First-principles data

According to r²SCAN, chlorine substituting for oxygen in amorphous InGaZnO₄ (at an O site originally bonded to Zn at 1.91 Å, In at 2.16 Å, In at 2.16 Å, In at 2.29 Å, Fermi level at the conduction band minimum, against ½Cl2 and ½O2) (remark: a learned potential made the glass; not checked against measurements; one site in one model) has an E_f (q = +1) of 2.47 eV.

According to r2SCAN on r2SCAN+rVV10 geometries, a surface C atom (bonded to 3 H, and to C of the adsorbate; 1.7 Å below the adsorbate-free surface's top heavy atom) beside reacted acetic acid (turned into C3H7O2 (with CH3 from the slab, on Si)) on am-SiO₂ with a surface concentration of 4.1 Si-CH₃ moieties per nm² (coverage 0.69 per nm²) (remark: one small patch, and a learned potential made the glass; other products may be lower) has a net Bader charge of the carbon atom in the ground state of -0.03 e and an atoms-in-molecules (AIM) charge on C with the core vacancy present and its charge counted of -1.12 e.